## rhombohedral Zr3N in R-3c, no. 167, P interstitial defect (P(i))
r2SCAN meta-GGA results
binding energy Eb of one inserted P atom: 1.43 eV
effective volume of one added phosphorus atom: 14.3 Å³
net cell magnetic moment change ΔM for one added P atom: 0.00 μB